Simulation summary

harmonic transition-state theory on RPBE//rev-vdW-DF2 run on surface reaction cyclo[CCH2CHCHCH](ads) → cyclo[CCHCHCHCH](ads) + H(ads) on HfN(100) with mixed Hf/N termination finished: log10 of the forward rate constant in s⁻¹ (200 °C) = 7.6, log10 of the forward rate constant in s⁻¹ (300 °C) = 8.6, log10 of the forward rate constant in s⁻¹ (400 °C) = 9.3, log10 of the backward rate constant in s⁻¹ (300 °C, per site at unit coverages) = -2.1
r2SCAN run on gallium zinc oxide (amorphous, 5 Ga per 1 Zn), O atom (bonded to 3 Ga and 1 Zn; 3.96 Å from the defect) at an O vacancy holding one H (charge +1; as H on metal; the missing O was bonded to 3 Ga; nearest metals Ga at 1.9 Å, Ga at 2.0 Å, Ga at 2.3 Å, Ga at 3.4 Å and Ga at 3.4 Å) (remark: not checked against measurements; a learned potential made the glass; without the cell's charged background, about 0.2 eV higher per unit of positive charge; with the core hole its sign may differ) finished: initial-state O 1s binding-energy shift (relative to its element's mean in the defect-free film) = -0.12 eV, initial-state O 1s binding-energy shift (relative to the same atom without the defect) = -0.06 eV
RPBE-D3(0) on r2SCAN+rVV10 geometries run on one F atom on free-standing graphene with a divacancy rebuilt as three pentagons and three heptagons (remark: barely checked against measurements) finished: binding energy (at its deepest site, against the free atom, positive if bound) = 2.78 eV, energy relative to ½ F2 (at its deepest site) = -1.81 eV, energy relative to an adatom on the pristine sheet (at its deepest site) = -1.25 eV
optB88-vdW//rev-vdW-DF2 run on CHCCCH adsorbed on Al/Ru-terminated RuAl(110) (remark: the same calculation in rev-vdW-DF2 missed its lab check) finished: adsorption energy (negative if bound) = -3.83 eV, formation energy (against CH4(g) and H2(g)) = 4.88 eV
rev-vdW-DF2 run on CuCp adsorbed on Al/Cu-terminated θ-CuAl2(101) finished: shortest bond from adsorbate Cu to surface Al = 2.40 Å, shortest bond from adsorbate Cu to surface Cu = 2.56 Å, shortest bond from adsorbate C to surface Al = 2.15 Å, Cu-C bond length within the adsorbate = 2.33 Å, longest C-C bond length within the adsorbate = 1.46 Å
PBEsol ΔSCF on r2SCAN+rVV10 geometries run on hydroxylated m-HfO2(-111) slab with 2.3 singly coordinated and 2.3 bridge-bonded OH groups per nm² of surface, Co atom (bonded to N and 3 C) of intact adsorbed Co(CO)3(NO), surface coverage 0.76 nm⁻² (remark: not checked against measurements; a bond of the surface opens; less sure for a transition metal in a compound) finished: core-level Co 2p3/2 binding-energy shift (relative to Co bonded to N and 3 C in gaseous Co(CO)3(NO)) = -1.82 eV
r2SCAN run on ordered Hf0.5Zr0.5O2 (Pc, #7), Y-C pair (Y_Zr–C_O), polar orthorhombic phase, alternating Hf and Zr (001) planes, +1 charge state, 3-fold coordinated O site, C1 symmetry finished: mean distance from C to 2 O neighbours (for the defect's C) = 1.494 Å, net spin moment = 0 μB
r2SCAN+rVV10 run on otherwise unpassivated InP(110) surface, reaction AsH2* + H* → AsH* + H2(g) (elimination from an adsorbed fragment; the group's H leaves with the other site's H, and its As atom bonds to that site) at two bonded surface atoms (In-AsH2 and P-H), surface cell area 1.47 nm² (remark: not checked against measurements; the surface rearranged as it relaxed) finished: reaction energy (to the separated products) = 0.98 eV, reaction energy (to the adsorbed products, before desorption) = 0.94 eV, desorption energy of the gaseous product = 0.04 eV
r2SCAN-D4/SMD//B3LYP-D4 run on Ga–N bond cleavage in Ga(OH)F(H2O)-NHGa(OH)2(H2O) (a cluster model of GaN) by HF in aqueous solution, 3 added explicit waters, c(etchant) = 1 mol/L, via initial addition of the new group to the metal (remark: this method missed its lab check; the metal has fewer neighbors than in many solids, so may react far more easily than its film; the metal may hold too few waters; ωB97M-V's barriers on metals are below measured ones; forms with a further bridge, which can be much lower, were left out) finished: Gibbs energy barrier at 25 °C (largest rise from the reactants or any minimum reached first) = 66.1 kJ/mol, log10 of the Eyring rate per bond in s⁻¹ (25 °C, 1 mol/L of etchant) = 1.2
LAK on r2SCAN geometries run on amorphous In-Ga-Zn oxide (In:Ga:Zn = 1:2:1), O atom (bonded to 1 In and 2 Ga; 3.89 Å from the defect) at an O vacancy with one H 3.9 Å away (charge -1; as H on metal; the missing O was bonded to 2 Ga and 1 Zn; the metals nearest to the vacant site are Ga at 1.3 Å, Ga at 2.1 Å, In at 2.1 Å, Ga at 3.3 Å and Ga at 3.4 Å) (remark: such values missed their lab check; a learned potential made the glass; metals trap two of the electrons, and in HSE06 such forms are almost never as stable as charge +1; the sign means little, as η is near 1) finished: quadrupole coupling C_Q of ¹⁷O = -4.95 MHz
RPBE//r2SCAN+rVV10 run on amorphous Ta2O5 with a surface OH concentration of 4.7 × 10¹⁴ cm⁻², etch step *Ta + *OH + HF(g) → *Ta-F + H2O(g) (HF turning OH into H2O), site Ta initially bonded to O at 1.90, 1.90, 1.90, 2.04, 2.09 and 2.10 Å, 1.27 nm² cell (remark: not checked against measurements; a higher saddle may lie on the way; one patch of a glass that a learned potential made; other bonds change too; the saddle covers only a later part of the step; the surface is metastable, as it has a lower form) finished: activation barrier (from the adsorbed state) = 0.74 eV
r2SCAN+rVV10 run on α-cristobalite SiO2(101) surface with 4.9 single silanol groups per nm², band of the bend of OH bonded to Hf and Si (mixed with the Si-O stretch of OH bonded to Si; bend of OH bonded to Si; the higher in wavenumber of 2 such; 2 modes per cell) at the reacting site before the step Hf-O-H* + GaMe3 → Hf-O-GaMe2* + CH4 (earlier: HfCl4 binds at O-H and loses Cl as HCl, then H2O replaces the grafted group's Cl with OH, releasing HCl (three times)), 1.6 nm² supercell (remark: such values missed their lab check in r2SCAN+rVV10) finished: harmonic wavenumber of the band's lowest mode = 996 cm-1, harmonic wavenumber of the band's highest mode = 1015 cm-1, harmonic wavenumber (as seen by a field normal to the surface) = 996 cm-1, harmonic wavenumber (as seen by a field parallel to the surface) = 1005 cm-1